Calculated properties

Crystal; Space group; Case; Method; Remark; Ru-O bond length (most elongated bond of this type) under a tensile strain of 0% [angstrom]; Ru-O bond length (most elongated bond of this type) under a tensile strain of 1% [angstrom]; Ru-O bond length (most elongated bond of this type) under a tensile strain of 2.5% [angstrom]; Ru-O bond length (most elongated bond of this type) under a tensile strain of 5% [angstrom]; Ru-O bond length (most elongated bond of this type) under a tensile strain of 7.5% [angstrom]; Ru-O bond length (most elongated bond of this type) under a tensile strain of 10% [angstrom]
RuO2; P42/mnm; rutile-type structure, in tension along [100], other stresses relaxed; r²SCAN; run without spin, though a magnetic state lies lower at the highest stress; 1.934; 1.936; 1.939; 1.946; 1.955; 1.967